We ran PET-OMAD-S (machine-learned potential) on Pd10CdGaAs2 in Pmmm, No. 47 (+1% biaxial strain in the (100) plane) and found that its energy relative to the unstrained cell is 1.742 meV/atom and its mean in-plane stress, positive in tension is 1.747 GPa.

We ran MACE-MPA-0 (machine-learned potential) on Pt4Fe4Ga in I4/mmm and found that its shear modulus (Hill average) is 75.20 GPa, its Young's modulus (Hill average) is 200.9 GPa, its elastic constant C11 is 317.3 GPa, its elastic constant C12 is 135.9 GPa, its elastic constant C13 is 169.5 GPa and its elastic constant C33 is 256.9 GPa.